Calculated properties

Formula	Space group	Method	Result
hexagonal Hf5CuPb3	P63/mcm, no. 193	DFT-r2SCAN	DOS at EF with SOC 0.69 per eV per atom
monoclinic Hf2Nb3Ge4	P21/c, no. 14	DFT-r2SCAN	volume per atom 17.3 Å³ per atom
monoclinic rhodium diarsenide	P21/c, no. 14	r²SCAN shifted to the HSE06 gap	static refractive index n(0) 4.78; clamped-ion dielectric permittivity ε(∞) 22.8; n(589 nm) 4.80; birefringence Δn at long wavelengths 0.288; double refraction for 589 nm light 1.002; lowest photon energy with direct absorption coefficient α_dir ≥ 1 μm⁻¹ 0.81 eV
trigonal Ba3Au4Zn2In2	P-3m1, no. 164	DFT-r2SCAN	DOS at EF with SOC 0.56 per eV per atom
cubic In3(PO4)2	I-43d, no. 220	DFT-r2SCAN	me* (DOS) 3.5 m_0; effective DOS Nc (T = 300 K) 1.6e+20 cm⁻³; spacing of the two lowest CBs 0.00 eV; hole effective mass mp* 3.9 m_0; effective hole mass for density of states calculations 4.7 m_0; VB effective density of states at 300 K 2.6e+20 cm⁻³
rhombohedral Mg2FeIrO6	R3, no. 146	DFT-HSE06	magnitude of the largest Fe magnetic moment within atomic spheres 3.93 Bohr magnetons; magnitude of the largest Ir magnetic moment within atomic spheres 0.81 Bohr magnetons; magnitude of the largest O magnetic moment within atomic spheres 0.17 Bohr magnetons
tetragonal VCr3Rh12	P4/mmm, no. 123	DFT-r2SCAN	volume per atom 13.6 Å³ per atom
orthorhombic RuPdGaAl	Pmmm, no. 47	DFT-r2SCAN	zz component of the Al electric-field-gradient tensor in its principal axis system 1.48 ×10²¹ V/m²; Al-site field-gradient asymmetry parameter 0.12; magnitude of the Al quadrupole coupling constant 5.24 MHz; maximum aluminum nuclear quadrupole resonance (NQR) frequency 1.57 MHz
monoclinic Cs2TeS3	P21/c, no. 14	r²SCAN+rVV10 shifted to the HSE06 gap	lowest photon energy with direct absorption coefficient α_dir ≥ 1 μm⁻¹ 3.48 eV; computed E_onset − Eg 0.11 eV; lowest photon energy with direct absorption coefficient α_dir ≥ 10 μm⁻¹ 3.70 eV; coefficient of direct absorption for 589 nm light 0.00 per μm; photovoltaic efficiency limit of a 0.5 μm film from direct optical transitions 1.4 %
cubic ScMo2Al	F-43m, no. 216	DFT-r2SCAN	Im ε_inter at ħω = 0.5 eV 68; Im ε_inter at ħω = 0.75 eV 76; Im ε_inter at ħω = 1 eV 73; Im ε_inter at ħω = 1.25 eV 51; Im ε_inter at ħω = 1.5 eV 31; Im ε_inter at ħω = 2 eV 20
tetragonal Hf2AuGa2	P4/mbm, no. 127	DFT-r2SCAN	spectral position of the reflectivity minimum 470 nm; dip reflectance 45 %
monoclinic Pt3Ga2Sn	P21/m, no. 11	DFT-r2SCAN	Im ε_inter at ħω = 0.5 eV 60; Im ε_inter at ħω = 0.75 eV 51; Im ε_inter at ħω = 1 eV 37; Im ε_inter at ħω = 1.25 eV 25; Im ε_inter at ħω = 1.5 eV 18; Im ε_inter at ħω = 2 eV 10
AgTeO4	Pca21	DFT-r2SCAN	bulk elastic modulus 104 GPa
SrZr4N6	Cmcm	DFT-r2SCAN	pressure coefficient of the band gap dE_g/dP -13.7 meV/GPa; computed change in band gap per unit volumetric strain 2.51 eV; computed logarithmic volume derivative of the minimum direct bandgap 2.51 eV; bulk modulus 184 GPa
La2SnI8	C2/m	r²SCAN+rVV10	electron occupation of the 5d subshell per lanthanum atom 1.8; electron occupation of the 4f subshell per lanthanum atom 0.2; centre of gravity of the occupied La 4f states with respect to the top of the valence band -1.66 eV; electron occupation of the 5s subshell per tin atom 2.0; centre of gravity of the occupied Sn 5s states with respect to the top of the valence band -5.33 eV; electron occupation of the 5p subshell per tin atom 1.7
monoclinic BaNi2Sn2	C2/m, no. 12	DFT-r2SCAN	DOS at EF with SOC 0.45 per eV per atom
elpasolite dipotassium sodium hexafluoroaluminate	-	DFT-r2SCAN	mean atoms-in-molecules (AIM) charge on K 0.90 e; mean atoms-in-molecules (AIM) charge on Na 0.90 e; mean atoms-in-molecules (AIM) charge on Al 2.63 e; mean atoms-in-molecules (AIM) charge on F -0.89 e
Ti2Cr2AlC3	P63/mmc	DFT-r2SCAN	maximum spin moment within an atomic sphere 1.75 Bohr magnetons; min E(other magnetic orders) − min E(altermagnetic orders) -65 meV per magnetic atom
BaGd2Cl8	C2/m	r²SCAN+rVV10	zz component of the Ba electric-field-gradient tensor in its principal axis system 6.15 ×10²¹ V/m²; Ba-site field-gradient asymmetry parameter 0.65; magnitude of the Ba quadrupole coupling constant 35.1 MHz; maximum barium nuclear quadrupole resonance (NQR) frequency 18.7 MHz; zz component of the Gd electric-field-gradient tensor in its principal axis system 7.44 ×10²¹ V/m²; Gd-site field-gradient asymmetry parameter 0.11
triclinic AgCr(PO4)2	P-1, no. 2	r²SCAN+U	heat of formation -1.95 eV atom⁻¹
trigonal KAgFe2I8	P-3, no. 147	r²SCAN+U+rVV10	magnitude of the Fe spin magnetic moment with spin-orbit coupling 3.78 Bohr magnetons
TaPd4Cu	C2/m	DFT-r2SCAN	average atomic basin volume of tantalum from Bader analysis 12.7 Å^3; average atomic basin volume of palladium from Bader analysis 16.0 Å^3; average atomic basin volume of copper from Bader analysis 11.6 Å^3
orthorhombic CrAlB	Cmcm, no. 63	DFT-r2SCAN	color coordinate L* 76; a* value 1; CIELAB b* (+ yellow, − blue) 4; C* value in CIELAB color space 4
IrCuZn3	C2/m	DFT-r2SCAN	DOS at EF with SOC 0.22 per eV per atom; cohesive energy per atom with spin-orbit coupling (SOC) 3.10 eV atom⁻¹